* Sc2Pt3Sn (#164): DFT (r2SCAN) position of the reflectivity dip 450 nm, reflectivity at the dip 33 %
* Cu2SnS3 (#9): DFT (r2SCAN) reflectivity (450 nm) 27 %, reflectivity (550 nm) 24 %, reflectivity (633 nm) 28 %, reflectivity (650 nm) 28 %
* CaFe5O7 (#11): r²SCAN+U effective mass of holes in the c direction 2.3 m₀
* Y8GeAs3Se4 (#166): DFT (r2SCAN) theoretical energy gap 0.00 eV